Ag2CdSiSe2Te2 in No. 5 / DFT-HSE06 / calculated largest energy gap near the Fermi level 1.303 eV / calculated gap between the highest occupied and lowest unoccupied levels 1.303 eV
SrIrIn2Ga2 in Pmma / DFT-PBEsol / density of states N(E) averaged over approximately EF ± 0.4 eV 0.286 states/eV per atom
Al5PAsSb3 in R3m, Si substituting for Al (next to 3 P and 1 Sb), 1 in 20 / DFT (LDA) (remark: doubtful: the moment doesn't fit the electron count, so bands are partly filled on this k-mesh) / total magnetic moment per cell 0.555 Bohr magnetons / maximum local spin moment 0.178 Bohr magnetons
MoSTe in No. 156, I incorporated on the S sublattice (IS) (site 1 of 3), 1/12 substitution / r²SCAN+D3(BJ)-ATM+SOC / calculated gap between the highest occupied and lowest unoccupied levels 0.000 eV
Y2Cr2C3 in C2/m, N substituting for C (3-fold site), 1 in 12 / DFT (LDA) / density of states N(E) averaged over approximately EF ± 0.4 eV 0.621 states/eV per atom
Ti8Al2CN3O2 in No. 8 / DFT-PBEsol / density of states N(E) averaged over approximately EF ± 0.4 eV 0.387 states/eV per atom / ΔE_mix vs. P-6m2 Ti4AlC2O and P-6m2 Ti4AlN2O -12.79 meV/atom
CuSbS2 in No. 15, (110) surface plane, 14.7 Å thin film / sX-LDA (remark: doubtful: this k-mesh is coarse for a metal) / IP 5.48 eV [lab value: CuSbS2 (Pnma): ionisation energy = 4.98 eV (thermally treated, after in vacuo surface cleaning, residual Na and oxide, XPS)]
MnPt3O8 in No. 166, 2D form, 2L / DFT (LDA) (remark: not the ground state) / maximum local spin moment 2.529 Bohr magnetons